DFT results

| crystal | system | functional | remark | C_Q(⁶⁷Zn) [MHz] | asymmetry parameter η of the electric field gradient tensor |
|---|---|---|---|---|---|
| amorphous InGaZnO4 | Zn atom (neighbours O at 1.93, 1.98 and 2.02 Å; H at 1.66 Å; nearest metal Ga at 2.89 Å; 1.66 Å from the defect) at interstitial H (charge -1; as H on metal; nearest metals Zn at 1.7 Å, Zn at 1.7 Å, Ga at 2.2 Å, In at 2.8 Å and In at 3.0 Å) | HSE06 on r2SCAN geometries | such values missed their lab check; a learned potential made the glass; usually not the lowest form at this charge | 15.9 | 0.55 |